We ran r2SCAN molecular dynamics on one impact of a neutral 50 eV Ar atom on fluorinated monoclinic HfO₂ (-111) with 18.3 fluorine atoms per square nanometre, after 4.6 replacements per square nanometre of an O atom by 2 fluorine atoms (incidence along the surface normal, lateral distance 0.85 Å to the F atom 2.1 Å below the top and 1.61 Å to the Hf atom 2.9 Å below the top, slab temperature 0 K) (remark: not checked against measurements; one trajectory, not a mean) and found that its kinetic energy of the reflected Ar is 1.92 eV, its share of its energy that the reflected Ar keeps is 3.8 %, its exit angle of the reflected Ar (from the normal) is 19 degrees and its scattering angle of the reflected Ar (from its incident direction) is 161 degrees.